r2SCAN gives Ti₂Ni₂In (P4₂/mnm) an elastic shear modulus of 64 GPa and a modulus of elasticity of 169 GPa.

r²SCAN+rVV10 predicts that SrZn₂P₂ (P3̄m1) has an elastic shear modulus of 48 GPa and a modulus of elasticity of 117 GPa.

r2SCAN predicts that SrAg₂O₂ (I4₁/amd) has an elastic shear modulus of 21 GPa and a modulus of elasticity of 58 GPa.

r2SCAN gives Ca₃VO₆ (Cmc2₁) an elastic shear modulus of 36 GPa and a modulus of elasticity of 93 GPa.

r2SCAN predicts that Sr2InOsO6 (P21/c) has an elastic shear modulus of 70 GPa and a modulus of elasticity of 184 GPa.

r2SCAN predicts that ThW2SiC (Cmcm) has an elastic shear modulus of 89 GPa and a modulus of elasticity of 234 GPa.

r²SCAN+D4 predicts that Y₄As₃ (I4̄3d) has an elastic shear modulus of 38 GPa and a modulus of elasticity of 97 GPa.

r²SCAN+rVV10 predicts that Sr2TeCl2 (P-3m1) has an elastic shear modulus of 18 GPa and a modulus of elasticity of 47 GPa.

r2SCAN gives wolframite InTaO4 (P2/c) an elastic shear modulus of 76 GPa and a modulus of elasticity of 202 GPa.

r2SCAN predicts that Mn₃Au₅ (C2/m) has an elastic shear modulus of 31 GPa and a modulus of elasticity of 85 GPa.

r²SCAN+rVV10 predicts that ThAsSe (P4/nmm) has an elastic shear modulus of 47 GPa and a modulus of elasticity of 121 GPa.

r²SCAN+rVV10 predicts that TlPb₃Se₄ (Pm3̄m) has an elastic shear modulus of 22 GPa and a modulus of elasticity of 59 GPa.

r2SCAN gives Th₃In (Pm3̄m) an elastic shear modulus of 37 GPa and a modulus of elasticity of 93 GPa.

r2SCAN gives Nb₂B₃ (Cmcm) an elastic shear modulus of 222 GPa and a modulus of elasticity of 529 GPa.

PBEsol predicts that PrPd2O4 (I41/a) has an elastic shear modulus of 46 GPa and a modulus of elasticity of 127 GPa.

r2SCAN gives Ti₂P (Pnma) an elastic shear modulus of 93 GPa and a modulus of elasticity of 234 GPa.